Computed values

## Sr₂Zn₄Ga in P2₁/m
r²SCAN results
ω_p: 3.39 eV
Fermi velocity v_F (rms): 4.73 ×10⁵ m/s
resistivity–mean free path product (ρλ): 21.9 ×10⁻¹⁶ Ω m²
lowest free-carrier plasma energy: 3.32 eV
largest intraband plasma frequency: 3.48 eV
figure of merit ρλ along the optimal transport axis: 20.3 ×10⁻¹⁶ Ω m²

## La₃Ir₄Zn₄ in Immm
r²SCAN results
volume-normalised absorption cross-section of a small spherical particle in water over 400–700 nm: 13 μm²/μm³
volume-normalised absorption cross-section of a small spherical particle in water over 700–1350 nm: 3.6 μm²/μm³

## Na₂PuSe₃ in C2/m
r2SCAN+rVV10 results
formation energy per atom: -1.54 eV per atom

## Ba2Pd3AgGe4 in P-4m2
r²SCAN results
real relative permittivity (n² − k²) at 633 nm: -9.7
optical dielectric constant (imaginary part, 633 nm): 11

## Ca₃WN₃ in Cmcm
r²SCAN results
D(E_F): 0.34 per eV per atom

## IrCu₂ in C2/m
r²SCAN results
mean atomic volume: 12.6 Å³ per atom

## Sr3Ta4O12F2 in R-3m
HSE06 results
calculated energy band gap: 4.96 eV

## C₁₄H₁₁FN₂OS in P-1
HSE06 results
calculated E_g^dir: 3.35 eV
calculated E_g (with SOC): 3.31 eV